Calculated properties

With r2SCAN meta-GGA, we obtain for Nb$_{5}$Mn$_{4}$P$_{4}$ (I4/m) an elastic constant (C16) of -5.2 GPa.
Calculations on Al$_{2}$Ge$_{2}$O$_{7}$ (C2/c) with r2SCAN meta-GGA yield an elastic constant (C11) of 143 GPa, an elastic constant (C12) of 74.3 GPa, an elastic constant (C13) of 78.2 GPa, an elastic constant (C22) of 248 GPa, an elastic constant (C23) of 93.3 GPa and an elastic constant (C33) of 256 GPa.
With r2SCAN meta-GGA, we obtain for Sc$_{2}$Ir$_{2}$Ga$_{3}$Ge (Cm) an elastic constant (C46) of 2.5 GPa.
With r2SCAN meta-GGA, we obtain for Ti6IrGa5 (Immm) an elastic constant (C44) of 101 GPa, an elastic constant (C55) of 57.7 GPa and an elastic constant (C66) of 109 GPa.